First-principles data

amorphous InGaZnO4 with 6.9 OH per nm², surface O atom (bonded to 2 Zn, and to Al of the adsorbate; 0.2 Å below the adsorbate-free surface's top heavy atom) beside the adsorbed product of the step O-AlCl2* + H2O → O-AlCl(OH)* + HCl (earlier: AlCl3 monomer binds at O-H and loses Cl as HCl), coverage 0.86 per nm² by HSE06 ΔSCF on r²SCAN+rVV10 geometries (remark: its lab check passed, but had no case like this; one small patch, and a learned potential made the glass; the surface is metastable, as it has a lower form; the product may have lower forms) → E_B(O 1s) (adsorbate-free surface E_vac = 0, calibrated to one experimental line) 534.74 eV, O 1s chemical shift referenced to the substrate's own O 1s line 0.20 eV
bare Ru(0001), O atom (bonded to O, and to 2 Ru of the surface) of intact adsorbed O2, coverage 0.99 per nm² by RPBE ΔSCF on r²SCAN+rVV10 geometries (remark: at best metastable, as a reacted form is lower) → binding energy E_b of the oxygen 1s level with respect to the Fermi energy after calibration to one experimental line 531.12 eV
silanol-terminated SiO2 (α-cristobalite, (101) face) with 4.9 single ≡Si–OH sites per nm², O atom (in C6H18HfMgN3O; bonded to Hf and Mg; accepting an H bond from O) of the adsorbed product of the step Mg-O-H* + Hf(NMe2)4 → Mg-O-Hf(NMe2)3* + HNMe2 (earlier: MgCp2 binds at O-H and loses Cp as CpH, then H2O replaces the grafted group's Cp with OH, releasing CpH), 0.61 nm⁻² coverage by PBEsol ΔSCF on r²SCAN+rVV10 geometries (remark: its lab check passed, but had no case like this; the product may have lower forms) → E_B(O 1s) (adsorbate-free surface E_vac = 0, calibrated to one experimental line) 535.49 eV, O 1s chemical shift referenced to the substrate's own O 1s line -2.45 eV
Mo(110), with half a layer of O in threefold hollows (2×1), surface O atom (bonded to 3 Mo, and to Hf of the adsorbate; 0.2 Å above the adsorbate-free surface's top heavy atom; one of 2 alike) beside intact adsorbed HfCp(NMe2)3, coverage 0.89 per nm² by PBEsol ΔSCF on r²SCAN+rVV10 geometries (remark: its lab check passed, but had no case like this; at best metastable, as a reacted form is lower) → binding energy E_b of the oxygen 1s level with respect to the Fermi energy after calibration to one experimental line 530.70 eV
hydroxylated (-111) surface of monoclinic HfO2 with 2.3 terminal and 2.3 bridging OH groups per nm², surface O atom (bonded to 3 Hf, and to Hf of the adsorbate; 1.5 Å below the adsorbate-free surface's top heavy atom) beside the adsorbed product of the step O-H* + HfCl4 → O-HfCl3* + HCl, 0.76 nm⁻² coverage by PBEsol ΔSCF on r²SCAN+rVV10 geometries (remark: its lab check passed, but had no case like this; the product may have lower forms) → E_B(O 1s) (adsorbate-free surface E_vac = 0, calibrated to one experimental line) 535.29 eV, O 1s chemical shift referenced to the substrate's own O 1s line -0.05 eV
fluorinated bixbyite Y2O3(111) with a surface F density of 9.3 × 10¹⁴ cm⁻² by PBEsol ΔSCF on r²SCAN+rVV10 geometries (remark: its lab check passed, but had no case like this; one of several forms of this termination) → E_B(O 1s) (interior site ~4 Å deep, E_vac = 0, calibrated to one experimental line) 534.14 eV
bare Cu(111) slab, O atom (bonded to C, and to Cu of the surface; accepting an H bond from O) of intact adsorbed hexafluoroacetylacetone (enol), 1.14 nm⁻² coverage by RPBE ΔSCF on r²SCAN+rVV10 geometries (remark: its lab check passed, but had no case like this) → binding energy E_b of the oxygen 1s level with respect to the Fermi energy after calibration to one experimental line 530.56 eV
bare W(110), O atom (bonded to C, and to W of the surface) of intact adsorbed tricarbonyl(2,3-dimethylbutadiene)ruthenium, coverage 0.88 per nm² by r²SCAN ΔSCF on r²SCAN+rVV10 geometries (remark: its lab check passed, but had no case like this; at best metastable, as a reacted form is lower) → binding energy E_b of the oxygen 1s level with respect to the Fermi energy after calibration to one experimental line 530.74 eV
Si(100)-2×1 surface saturated with H–Si–Si–OH dimers, all oriented the same way within a row, O atom (bonded to C and Al; accepting an H bond from O) of intact adsorbed AlMe2(OiPr), 0.85 nm⁻² coverage by PBEsol ΔSCF on r²SCAN+rVV10 geometries (remark: its lab check passed, but had no case like this) → E_B(O 1s) (adsorbate-free surface E_vac = 0, calibrated to one experimental line) 535.46 eV
bare α-Al2O3(0001), O atom (bonded to C, and to Al of the surface) of intact adsorbed acetone, coverage 0.73 per nm² by r²SCAN ΔSCF on r²SCAN+rVV10 geometries (remark: less sure, as electrons probably drifted into a level that the hole pulls down) → E_B(O 1s) (adsorbate-free surface E_vac = 0, calibrated to one experimental line) 538.97 eV, O 1s chemical shift referenced to the substrate's own O 1s line 3.64 eV, core-hole screening contribution to the O 1s BE shift relative to the substrate signal 0.46 eV
clean TiN(100), O atom (bonded to C, and to Ti of the surface; O-C 1.17 Å, O-surface Ti 2.50 Å) of intact adsorbed tricarbonyl(2,3-dimethylbutadiene)ruthenium, 0.86 nm⁻² coverage by PBEsol ΔSCF on r²SCAN+rVV10 geometries (remark: its lab check passed, but had no case like this) → binding energy E_b of the oxygen 1s level with respect to the Fermi energy after calibration to one experimental line 533.36 eV
bare Rh(111) slab, O atom (bonded to H, and to 3 Rh of the surface) of intact adsorbed OH, 1.01 nm⁻² coverage by PBEsol ΔSCF on r²SCAN+rVV10 geometries → binding energy E_b of the oxygen 1s level with respect to the Fermi energy after calibration to one experimental line 531.46 eV
orthorhombic Hf0.5Zr0.5O2 between TiN(111) electrodes with 5.6 more O per nm², added O atom (bonded to 6 Ti at 2.12 to 2.25 Å; 1.1 Å into the electrode from the electrode's outer plane that the polarization points towards) at O on N's site (1.1 Å into the electrode from the electrode's outer plane that the polarization points towards) in a stack by PBEsol ΔSCF on r²SCAN geometries (remark: atoms' shifts narrowly missed their lab check; one small model of the interface; the oxide has a head-to-head domain wall) → binding energy of the oxygen 1s core level from the Fermi energy, calibrated using one experimental line 532.09 eV
Si0.5Ge0.5(100)-(2×1), with one H on each dimer atom, O atom (in C4H12HfO4; bonded to C and Hf; O-C 1.40 Å, O-Hf 1.95 Å) of reacted Hf(OMe)4 (inserted into a surface Ge-Si bond), coverage 0.82 per nm² by HSE06 ΔSCF on r²SCAN+rVV10 geometries (remark: its lab check passed, but had no case like this; one random arrangement of the alloy; other products may be lower) → E_B(O 1s) (adsorbate-free surface E_vac = 0, calibrated to one experimental line) 535.88 eV
hydroxylated wurtzite ZnO(0001), with 5.6 bridging OH per nm², surface O atom (bonded to H and Zn, and to In of the adsorbate; donating an H bond to O; 0.5 Å above the adsorbate-free surface's top heavy atom) beside the adsorbed product of the step O-H* + InMe3 → O-InMe2* + CH4, coverage 0.92 per nm² by r²SCAN ΔSCF on r²SCAN+rVV10 geometries (remark: its lab check passed, but had no case like this; the slab has an unscreened polarization field; the slab's own field lowers the top's lines by roughly 0.2 eV against the substrate's; the product may have lower forms) → E_B(O 1s) (adsorbate-free surface E_vac = 0, calibrated to one experimental line) 534.09 eV, O 1s chemical shift referenced to the substrate's own O 1s line 0.81 eV, O 1s XPS shift due to initial-state effects, measured from the substrate's own peak -0.18 eV
bare, unpassivated (-111) surface of the monoclinic polymorph of ZrO2, surface O atom (bonded to H and 2 Zr; 0.1 Å above the adsorbate-free surface's top heavy atom) beside reacted hexafluoroacetylacetone (enol) (split into C5HF6O2 (on Zr) and H (on O)), 0.75 nm⁻² coverage by PBEsol ΔSCF on r²SCAN+rVV10 geometries (remark: its lab check passed, but had no case like this; other products may be lower) → E_B(O 1s) (adsorbate-free surface E_vac = 0, calibrated to one experimental line) 536.70 eV, O 1s chemical shift referenced to the substrate's own O 1s line 1.36 eV